At the r2SCAN+rVV10 level, a shorted SrMoO$_{3}$(001)/KNbO$_{3}$(001)/SrMoO$_{3}$(001) MFM stack (tetragonal P4mm ferroelectric, SrO electrode termination) (thickness 17 cation planes, terminated by NbO$_{2}$, SrMoO$_{3}$ in the cubic perovskite structure strained to match the ferroelectric, abrupt junctions, single-domain state) (remark: not checked against measurements; sensitive to the k-mesh; carriers spilled into the film in r2SCAN+rVV10, so barriers and fields reflect a pinned band edge, not the interface; rough, as the potential in the film isn't linear) shows an out-of-plane electric field in the film (negative if it opposes the polarization) of 0.0 MV/cm.

At the RPBE on r2SCAN+rVV10 geometries level, t-KNbO$_{3}$(001) (space group P4mm) between TiC(001) electrodes in short circuit (16 cation planes thick, ending in NbO2 below and KO above, rock-salt TiC strained to fit the film, abrupt single-domain model, polarized toward the top interface) (remark: not checked against measurements; the electrode is strained by up to 8.1%; sensitive to the k-mesh; carriers spilled into the film in r2SCAN+rVV10, so barriers and fields reflect a pinned band edge, not the interface) shows an out-of-plane electric field in the film (negative if it opposes the polarization) of -1.9 MV/cm.